Formula  Space group  Case  Theory  Remark  Result
beta-trisilicon tetranitride  -  O replacing N neighboring Mg replacing Si, +1 charge state, total spin 1, N site with 3 bonds to Si averaging 1.74 Å, approximate point group C1  DD-PBE0 on HSE06 geometries  -  net spin on all the Mg atoms 0.00 electrons; net spin on all the N atoms 2.00 electrons; net spin on all the O atoms 0.00 electrons; net spin on all the Si atoms 0.00 electrons
gas-phase reaction MoO2I2 + H2 → MoO2HI + HI  -  -  ωB97M-V  -  magnitude of the transition state's imaginary frequency 334 cm-1; H-H distance in the transition state (breaking bond) 1.232 Å; Mo-I distance in the transition state (breaking bond) 3.161 Å; I-H distance in the transition state (forming bond) 1.732 Å; Mo-H distance in the transition state (forming bond) 1.759 Å
O atom loss from gaseous WO2Br to form WOBr  -  -  PBE0-D3(BJ)//ωB97X-D3(BJ)  not checked against measurements  bond dissociation energy at 0 K 6.92 eV
monoclinic (P21/c) Hf0.5Zr0.5O2 with Ba on 6.25% of the cation sites and compensating vacancies on 3.12% of the O sites  -  clamped to the polar phase's (001) plane at +2% biaxial strain, in its own lowest orientation, one quasi-random Hf15Zr15Ba2O62 cell  r2SCAN+rVV10  not checked against measurements  shortest edge of the pseudocubic cell 5.136 Å; middle edge of the pseudocubic cell 5.148 Å; longest edge of the pseudocubic cell 5.403 Å
aqueous oxidation of the Si-Si bond of Si(SiH3)F2-SiH3 (a cluster model of silicon) by H2O2 with F⁻  -  3 extra waters included explicitly, relative to the preassociated etchant at 1 M, multistep oxidation path  PBE0-D3(BJ)/SMD//B3LYP-D4  this method missed its lab check  Gibbs energy barrier at 25 °C (largest rise from the reactants or any minimum reached first, even off the path) 34.2 kJ/mol; log10 of the Eyring rate per bond in s⁻¹ (25 °C, 1 mol/L of preassociated etchant) 6.8
niobium(IV) carbide (NbC)  Fm-3m  Cu diffusion via vacancies, Nb-site substitutional–vacancy pair, vacancy also on the Nb site  r2SCAN  this method missed its lab check  activation energy of diffusion at a fixed vacancy concentration 3.79 eV
elemental silicon (Si)  Fd-3m  B_Si at a Lomer edge dislocation, Burgers vector 1/2⟨110⟩, line along ⟨110⟩, glide plane (001), core structure: 5/7 ring, one defect per 15.4 Å of line  r2SCAN  this method missed its lab check; the crystal between the cell's cores is strongly sheared  binding energy to the dislocation (positive if they attract, Fermi level 0.21 eV above the valence band) 0.85 eV; binding energy to the dislocation (positive if they attract, Fermi level 0.54 eV above the valence band) 0.85 eV
amorphous SiO2  -  one CH4 molecule, at one cell's bottleneck, in a ring of 8 Si and 8 O atoms, centred 2.02 Å from the nearest atom of the undisturbed glass, closest contact H to O 2.14 Å  transition-state theory on r2SCAN+rVV10  not checked against measurements; a learned potential made the glass; uncertain by an order of magnitude or more; a real film may be far more permeable  log10 of the permeability in mol/(m s Pa) (that cell's, dilute gas, 25 °C) -41.3; log10 of the permeability in mol/(m s Pa) (that cell's, dilute gas, 200 °C) -31.6; log10 of the permeability in mol/(m s Pa) (that cell's, dilute gas, 400 °C) -26.6; log10 of the permeability in mol/(m s Pa) (that cell's, dilute gas, 900 °C) -21.4
a parallel bilayer of WSe2 in AbA BcB stacking  -  at -4% biaxial strain, sites lettered from the bottom, anions in capitals  r2SCAN+rVV10  not checked against measurements  interlayer spacing between the facing atomic planes 3.338 Å; electrostatic potential step (vacuum above minus below) -34.1 mV; interlayer shear mode of rigid layers 13.1 cm-1; interlayer breathing mode of rigid layers 24.4 cm-1; splitting of the top two valence bands at K 39 meV; mean electrostatic potential at the upper layer's atoms minus the lower's -31.9 mV
monoclinic hafnium dioxide  P21/c  Ru replacing Hf, total spin moment of 2 μB in the +2 charge state and 3 μB in the +1 charge state  HSE06  a lower electronic state was found; the host also self-traps holes; from an extrapolated curve; such barriers missed their lab check, and real ones can be far lower  Marcus capture barrier (hole capture at charge +1) 0.14 eV
rutile TiO2 codoped with 1 Al_Ti and 1 Ta_Ti per 8 f.u.  -  lowest-energy config. found, (110) film strained to match IrO2, s.g. Cm, ideal rutile axes a ≤ b  LDA  not checked against measurements; for one orientation of the dopants  lattice constant a 4.457 Å; lattice constant b 4.457 Å; lattice constant c 3.140 Å; volume per formula unit 31.18 Å³; largest deviation of a cell angle from 90° 0.2 degrees
isolated V⁰–Cd⁰ atom pair  -  lowest-lying state found, central collision (b = 0), energy in the centre-of-mass frame  scalar-relativistic r2SCAN  not checked against measurements  distance of closest approach (at 300 eV) 0.827 Å; distance of closest approach (at 1000 eV) 0.604 Å; distance of closest approach (at 3000 eV) 0.4198 Å
SiH4 adsorption complex on clean Ni(100)  -  coverage 1.04 per nm², reacted: split into SiH (on Ni) and 3 × H (on Ni), 3 Si-H bonds opened  vdW-DF2  -  shortest bond from adsorbate Si to surface Ni 2.29 Å
clean Si0.5Ge0.5(100) p(2x2) slab with tilted dimers  -  recoil ejection of Ge from the surface, kick 25° from the outward normal at a random open azimuth to the Ge atom, which has 2 Ge-Ge and 1 Ge-Si bonds to the surface and is outermost, 1.22 nm² cell at 0 K  r2SCAN molecular dynamics  not checked against measurements; from the kinematics of one elastic head-on hit from behind, so not a sputtering threshold  minimum He ion energy to give the threshold recoil 33.0 eV; minimum Ne ion energy to give the threshold recoil 9.59 eV; minimum Ar ion energy to give the threshold recoil 7.13 eV; minimum Kr ion energy to give the threshold recoil 6.56 eV; minimum Xe ion energy to give the threshold recoil 7.11 eV; minimum electron energy to give the threshold recoil 183 keV
105-degree asymmetric grain boundary joining (3 -1 -4) and (-1 -5 4) planes in TiSi2 with the C54 structure  -  axes labelled so that a < b < c  r2SCAN  not checked against measurements  grain boundary energy 1.46 J/m²
In-Ga-O in the amorphous phase (In:Ga at. ratio 2:1)  -  Ga atom (bonded to 4 O; 3.37 Å from the defect) at an O vacancy (charge 0; the missing O was bonded to 3 In and 1 Ga; nearest metals In at 1.7 Å, In at 2.0 Å, Ga at 2.2 Å, In at 2.7 Å and Ga at 3.3 Å)  r2SCAN  such values missed their lab check; a learned potential made the glass; includes a lasting rearrangement of the glass  quadrupole coupling C_Q of ⁷¹Ga 26.1 MHz; field-gradient asymmetry η 0.27
Si3Ge (P-4m2) with As on 2.08% of the Ge sites (2.5×10²⁰ cm⁻³)  -  ordered alloy, periodic array of neutral dopants, at the undoped r2SCAN lattice, no spin-orbit coupling  LAK on r2SCAN geometries  the same calculation in HSE06 missed its lab check  optical effective mass (undoped host with as many electrons in rigid bands) 0.450 m_e; unscreened plasma energy (undoped host with as many electrons in rigid bands) 0.877 eV
gas-phase reaction Li(guan) → Li + guan  -  guan: N,N'-diisopropyl-2-dimethylamidoguanidinato  ωB97M(2)//PBE0-D3(BJ)  not checked against measurements  bond dissociation enthalpy at 298 K 360.5 kJ/mol
[Fe(H2O)6]^3+ + C3H5NO2S^2- = [Fe(C3H5NO2S)(H2O)3]^+ + 3 H2O (aqueous)  -  ligand, in any protonation state: L-cysteinate  PBE0-D3(BJ)/SMD//B3LYP-D4 with 12 explicit outer waters  the same calculation in ωB97M-V/SMD missed its lab check; the method's mean absolute error on like measurements is 2.2 log units; a ligand is largely a radical, so the oxidation state is only formal  log10 of the binding constant at 25 °C 19.7
the sublimation Zn2(C6H14NO)2(Et)2(s) → Zn2(C6H14NO)2(Et)2(g) (C6H14NO has SMILES CC([O-])CCN(C)C)  -  molecular crystal, space group P-1, 2 formula units per primitive cell  PBE0-D4//rev-vdW-DF2  the same calculation in rev-vdW-DF2 missed its lab check on differences between like compounds; the volume may be wrong, to judge by measurements  static sublimation energy (no vibrations) 115.2 kJ/mol; sublimation enthalpy at 298 K 111.4 kJ/mol; D4 dispersion part of the static sublimation energy 128.1 kJ/mol
cyclo[CH(SiH2)CHCHCHCH]* → cyclo[CH(SiH)CHCHCHCH]* + H* on CsCl-type RuSi(110) with mixed Ru/Si termination  -  -  harmonic transition-state theory on optB88-vdW//rev-vdW-DF2  the same calculation in rev-vdW-DF2 missed its lab check on barriers  log10 of the forward rate constant in s⁻¹ (200 °C) 8.4; log10 of the forward rate constant in s⁻¹ (300 °C) 9.3; log10 of the forward rate constant in s⁻¹ (400 °C) 10.0; log10 of the backward rate constant in s⁻¹ (300 °C, per site at unit coverages) 10.2
gaseous SiCl3OCH(CH2N(CH3)2)(CH3)  -  -  PBE0-D3(BJ)  -  shortest Si-Cl distance 2.030 Å; longest Si-Cl distance 2.04 Å
the gas-phase reaction Si(CH3)3(N(CH3)2) + cyclo[NHSiH2NHSiH2] → Si(CH3)3(cyclo[NSiH2NHSiH2]) + HN(CH3)2  -  second reactant: a molecular model of a silazane ring of two Si; surface modeled: silicon nitride  PW6B95-D3(BJ)//ωB97X-D3(BJ)  not checked against measurements; a structure keeps a stray imaginary mode  activation enthalpy at 298 K (from separated reactants, singlet path) 107.4 kJ/mol
amorphous WO3 with 4.1 OH per nm² (a model of tungsten's native oxide)  -  Hf(NO3)4 adsorbed, 1.46 nm² cell, gas at 10 Pa  transition-state theory on r2SCAN+rVV10  not checked against measurements; one patch of a glass that a learned potential made  log10 of the equilibrium fractional coverage by the intact molecule, ignoring reactions (250 °C) -2.3
Cu native-oxide surrogate, Cu2O(100) with 5.6 bridging OH per square nanometer  -  tricarbonyl(trimethylenemethane)ruthenium adsorbed on a full inhibitor layer of ethanol (bound by EtOH + OH* → C2H5O* + H2O; 5.6 per nm²), simulation cell cross-section 1.43 nm²  optB88-vdW//r2SCAN+rVV10  not checked against measurements  molecular adsorption energy (negative if bound) -0.52 eV
the gas-phase insertion RhCl3 + SiCl2 → Rh(SiCl3)Cl2  -  -  ωB97X-D3(BJ)  a ground state's spin is unsure  reaction entropy at 298 K and 1 bar -174.5 J/(mol K); zero-point contribution to the reaction enthalpy 7.1 kJ/mol
amorphous Al2O3 surface with an OH density of 7.2 nm⁻²  -  reaction Mo(CO)6 → Mo(CO)5* + CO at a full inhibitor layer of HCOOH (bound by HCOOH + OH* → CHO2* + H2O; 4.5 per nm²), less one molecule per cell,, simulation cell cross-section 1.11 nm²  rev-vdW-DF2//r2SCAN+rVV10  not checked against measurements; one patch of a glass that a learned potential made; the slab has a lower form  transition-state energy (relative to the separated reactants) 1.03 eV; activation barrier (from the adsorbed state) 1.52 eV; reaction energy (from the separated reactants to the adsorbed products) 0.89 eV; reaction energy (from the separated reactants to the separated products) 1.04 eV
SiFI2 adsorbed on Si-terminated tetragonal MoSi2(112)  -  -  rev-vdW-DF2  -  net Bader charge on the adsorbate -0.34 e; work function change on adsorption (one adsorbate per 1.24 nm²) -0.08 eV; highest harmonic wavenumber of the adsorbate 789 cm-1
SiC (polytype 3C, space group F-43m, dopant Te, Si-site dopant occupancy 3.12%, concentration 1.5×10²¹ cm⁻³)  -  periodically repeated neutral impurity with -43m point symmetry, at the pure host's r2SCAN lattice constants, SOC not included  LAK on r2SCAN geometries  not checked against measurements; another form is close in energy, and other methods may prefer it  Fermi level above the conduction band edge (undoped host with as many electrons in jellium) 0.952 eV
amorphous form of Ga2O3  -  O atom (bonded to 3 Ga at 1.84 to 1.94 Å) (the lower in coupling of 2 such), defect-free, melt-quenched sample 4  LAK on r2SCAN geometries  such values missed their lab check; a learned potential made the glass  quadrupole coupling C_Q of ¹⁷O 5.34 MHz
a Si dangling bond (backed by one Ge, one O and one Si) near the interface of HfO2/SiO2 on Si0.75Ge0.25(001) strained to Si  -  0.6 Å into the Si0.75Ge0.25 from interface 1, the upper (001) face of Si0.75Ge0.25 against SiO2, total charge +1, reaction: Si-H + H on an anion → bare Si + H2  HISS  one path at one site in one model; the same calculation in HSE06 missed its lab check  energy of the transition state relative to the neutral dangling bond alone, H2 in the gas and a hole at the valence edge of Si0.75Ge0.25 -0.05 eV; energy of the final state relative to the neutral dangling bond alone, H2 in the gas and a hole at the valence edge of Si0.75Ge0.25 -0.30 eV
the gas-phase dissociative electron attachment e⁻ + GaH3(NHMe2) → GaH3⁻ + HNMe2  -  -  ωB97M-V//ωB97X-D3(BJ)  not checked against measurements  thermochemical threshold energy at 0 K 0.78 eV